Simulation summary

r2SCAN gives H_i defect in amorphous In-Ga-Zn oxide, cation ratio In:Ga:Zn = 3:1:2 (EF at CBM, ½H2 as reference state, 168-atom structure no. 2) (remark: a learned potential made the glass; the activation energy is too high, to judge by measurements) a formation plus migration energy for long-range diffusion, from the lowest-energy site, charge state +1 of -0.17 eV.
PBEsol predicts that a single W adatom at an A step (with a square microfacet) of Os(0001) (remark: the same calculation in r2SCAN+rVV10 missed its lab check on barriers) has an Ea for hopping on the upper terrace of 0.747 eV, a hop barrier for an adatom attached at the step's foot, moving along the step of 1.573 eV, an activation energy for hopping down over the step edge, starting at the upper edge of 1.435 eV, a ΔEES for the hopping mechanism, ETS(descent) − ETS(terrace) of 0.668 eV, an exchange barrier for interlayer transport down the step, measured from the upper-edge site of 1.028 eV and a ΔEES for the exchange mechanism, ETS(descent) − ETS(terrace) of 0.261 eV.
r2SCAN gives an O atom (bonded to 1 In, 1 Ga and 1 Zn; 3.18 Å from the defect) at an O vacancy (charge 0; the missing O was bonded to 1 Ga and 2 Zn; nearest metals Zn at 1.5 Å, Ga at 1.7 Å, Zn at 1.9 Å, Ga at 3.2 Å and In at 3.6 Å) in amorphous In-Ga-Zn oxide (In:Ga:Zn = 1:4:1) (remark: not checked against measurements; a learned potential made the glass; includes a lasting rearrangement of the glass; with the core hole its sign may differ) an initial-state ΔBE(O 1s) vs. the O mean in the defect-free film of -0.55 eV and an initial-state O 1s core-level shift (CLS) from the same atom's binding energy in the pristine structure of 0.14 eV.
r2SCAN+rVV10 gives pyridine adsorbed on AlN(0001), with three F for every four top Al atoms (coverage 1.00 per nm², intact) (remark: the slab has an unscreened polarization field; a bond of the surface opens) a d_min(N_ads-Al_surf) of 1.96 Å, a largest change in C-C bond length on adsorption of -0.017 Å and a largest change in d(C–N) from the free to the adsorbed molecule of 0.013 Å.
DD-PBE0 on HSE06 geometries gives the Hf_La-V_La complex in A-type La2O3 (charge +1, spin 1/2, about C1 symmetry, nucleus: O with 1 O at 1.33 Å and 2 La at 2.63 to 2.79 Å, part of the defect and with the most spin) (remark: a lower, rearranged state exists) a ¹⁷O A_iso of -39.4 MHz, a uniaxial hyperfine constant b of the oxygen-17 nucleus (A∥ = a + 2b) of -96.2 MHz, a ¹⁷O quadrupolar coupling constant CQ of 16.8 MHz and a local spin population from Voronoi analysis of 0.561 electrons.
PBEsol with a finer k-mesh on r2SCAN+rVV10 geometries predicts that a shorted capacitor of wurtzite Al0.67Sc0.33N (0001) on Al(111) and under Ru(0001) (8 cation planes thick, ordered alloy with zigzag chains of the rarer cation, fcc Al and hcp Ru strained to fit the film, abrupt single-domain model, polarized toward the top interface) (remark: the same calculation in HSE06 missed its lab check; an electrode reconstructed) has a φBn at the interface where P points from the electrode into the film of 0.87 eV, a conduction-band offset from the electrode Fermi level (P toward the interface) of 1.53 eV, a p-type Schottky barrier with polarisation pointing away from the interface of 2.09 eV and a Φp (P pointing toward the interface) of 1.42 eV.
r2SCAN+rVV10 predicts that the band of the bend of OH bonded to Si (mixed with the Si-O stretch of OH bonded to Si; motion of the slab's own bonds; 2 modes per cell) at the reacting site after the step O-Mo(NMe2)3* → O-MoH(NMe2)2* + MeN=CH2 (earlier: Mo(NMe2)4 binds at O-H and loses NMe2 as HNMe2) on hydroxylated α-cristobalite SiO2(101) (single silanols, 4.9 OH/nm²) (simulation cell of 1.6 nm²) (remark: such values missed their lab check in r2SCAN+rVV10; the product may have lower forms) has an intensity-weighted centroid of the harmonic frequencies of 1006 cm-1 and an ω_harm (D in place of H) of 846 cm-1.
LC-ωPBE-D3(BJ)/SMD//B3LYP-D4 gives the aqueous reaction Si(OH)(NH2)3 + H2O2 → NH3 + Si(OH)(NH2)2(OOH) (undissociated molecules at 1 mol/L in pure water, no explicit solvent) (remark: checked against only a few measurements) a ΔG of reaction (25 °C) of -28.3 kJ mol⁻¹.
r2SCAN gives lithium and tantalum co-doped GaN, rocksalt phase, at 12.5% and 12.5% of the cation sites, respectively (cell and ions relaxed to zero stress, single Ga36Li6Ta6N48 SQS cell) (remark: the same calculation in HSE06 missed its lab check) a calculated E_gap (counting any defect levels) of 2.08 eV.
HSE06 on r2SCAN geometries gives a recoiling Si atom in SiC [P63mc] (4H polytype, on one of the polytype's inequivalent sites, bonded to 4 C, 192-atom cell at 0 K, kicked about 3° off [000-1], 68° from pointing at a bonded neighbour, on a line that passes 0.2 Å from the C atom 3.1 Å ahead, one trajectory after a recoil of 42.8 eV) (remark: not checked against measurements) a maximum potential energy along the trajectory relative to the perfect crystal of 31.26 eV.
DD-PBE0 on HSE06 geometries predicts that Al_Y in cubic Y2O3 [Ia-3] (charge +1, spin 1/2, on the Y site with 6 O at a mean 2.28 Å, about C1 symmetry, nucleus: Y with 6 O at 2.23 to 2.40 Å, 2.34 Å from the atom with the most spin) has a local spin population from Voronoi analysis of -0.007 electrons.
optB88-vdW//rev-vdW-DF2 predicts that Ru(dmbd)(CO)3 adsorbed on Ru(10-15) precovered with 1.2 dmbd per nm² (1.69 nm² cell, dmbd: 2,3-dimethylbutadiene) (remark: the same calculation in rev-vdW-DF2 missed its lab check on clean surfaces; an adsorbed state may be short-lived; it may split as it lands) has an E_ads − E_ads(clean surface), positive if weaker of 0.50 eV.